Computed values

r2SCAN meta-GGA run on Ti₃Cu₂ (I4/mmm, no. 139), Mg at an interstitial site (remark: with the framework broken) finished: E_b of one added Mg atom = -2.82 eV
r2SCAN meta-GGA run on In₃AlN₄ (Cm, no. 8), Mg at an interstitial site (remark: may include the filling of a band) finished: E_b of one added Mg atom = -2.09 eV, insertion voltage V_ins (one Mg atom added) = -1.04 V
r2SCAN meta-GGA run on V₃B₂ (P4/mbm, no. 127), Mg at an interstitial site (remark: with one B atom pushed out of its site, with the framework broken) finished: E_b of one added Mg atom = -8.58 eV
r2SCAN meta-GGA run on Fe₃Al₂Si₃ (P1̄, no. 2), Mg at an interstitial site (remark: with one Al atom pushed out of its site, with the framework broken) finished: E_b of one added Mg atom = -3.33 eV